First-principles data

β-Si3N4 (0001) with surface densities of 6.0 nm⁻² for NH2 and 6.0 nm⁻² for NH, surface N atom (bonded to H and Si, and to Si of the adsorbate; donating an H bond to N; 0.1 Å above the adsorbate-free surface's top heavy atom) beside the adsorbed product of the step N-SiH(NMe2)2* + H → N-Si(NMe2)2* + H2 (earlier: SiH(NMe2)3 binds at N-H and loses NMe2 as HNMe2), at a coverage of 0.67/nm²
functional: PBEsol ΔSCF on r2SCAN+rVV10 geometries
remark: its lab check passed, but had no case like this; the product may have lower forms
N 1s BE (vs. E_vac of the adsorbate-free surface, one-point calibration to experiment): 401.43 eV
EB(N 1s) − EB(substrate N 1s): 0.88 eV